Calculated properties

formula  space group  functional  DOS within ~0.2 eV of E_F [states/eV per atom]  VRH shear modulus G [GPa]  isotropic Young's modulus in the Voigt–Reuss–Hill (VRH) scheme [GPa]  elastic tensor component C11 [GPa]  elastic tensor component C12 [GPa]  elastic tensor component C13 [GPa]
Rb4PI  R-3m  GGA-PBEsol  0.503  4.53  11.67  16.98  7.78  5.92